magnesium-doped AlN with a dopant concentration of 10^16.5 cm⁻³, annealed at 1000 °C after growth at 1000 °C, an anion share of 1 and a hydrogen partial pressure of 10^0 bar by VASP (PBEsol with hybrid band edges) (remark: hydrogen from H2 or its compound with the anion, whichever gives it the lower chemical potential) => E_A − E_V 1.22 eV
lithium-doped Cu2O with a dopant concentration of 10^20.5 cm⁻³, grown at 1100 °C and anion share 0.65 by our DFT code (r2SCAN) => E_A − E_V 0.145 eV
SnS, doped with 10^18.8 cm⁻³ K, grown at 300 °C with anion share 0.7 by HSE (33% exact exchange) with charged-cell correction => E_A − E_V 0.00140 eV
Ge:Ga,Sb grown at 900 °C with [Ga] = 10^20.5 cm⁻³ and [Sb] = 10^20.15 cm⁻³ by HSE (25% exact exchange in Si, 33% in Ge) => E_A − E_V 0.00983 eV
GaN, doped with 10^17.4 cm⁻³ Mg, grown at 1100 °C with anion share 1 and 10^0 bar of hydrogen, annealed at 1100 °C by HSE (33% exact exchange) (remark: hydrogen from H2 or its compound with the anion, whichever gives it the lower chemical potential) => E_A − E_V 0.461 eV
Ge:Ga ([Ga] = 10^20.44 cm⁻³) grown at 900 °C by HSE (25% exact exchange in Si, 33% in Ge) => E_A − E_V 0.00983 eV
zinc-doped CuGaSe2 with a dopant concentration of 10^18.5 cm⁻³, annealed at 400 °C after growth at 950 °C, an anion share of 1, a copper share of 1 and a hydrogen partial pressure of 10^−2 bar by our DFT code (r2SCAN) => E_A − E_V 0.0408 eV
GaN–AlN alloy (12% AlN) doped with Mg to 10^16.5 cm⁻³, grown at 1000 °C, anion share 1 and a hydrogen partial pressure of 10^0 bar, with a post-growth anneal at 1000 °C by HSE (33% exact exchange) (remark: hydrogen from H2 or its compound with the anion, whichever gives it the lower chemical potential) => E_A − E_V 0.515 eV
4H-SiC with aluminum doping of 10^20.35 cm⁻³ for a growth temperature of 2000 °C and an anion share of 1 by HSE06 with charged-cell correction => E_A − E_V 0.213 eV
AlSb with 33% AlAs, doped with 10^18.2 cm⁻³ Zn, grown at 750 °C with anion share 0.5 by HSE (33% exact exchange) with PBEsol spin-orbit shift => E_A − E_V 0.0572 eV
indium-doped GeO2 with a dopant concentration of 10^15 cm⁻³, annealed at 750 °C after growth at 1050 °C, an anion share of 1 and a hydrogen partial pressure of 10^0 bar by HSE (33% exact exchange) with charged-cell correction (remark: hydrogen from H2 or its compound with the anion, whichever gives it the lower chemical potential) => E_A − E_V 0.609 eV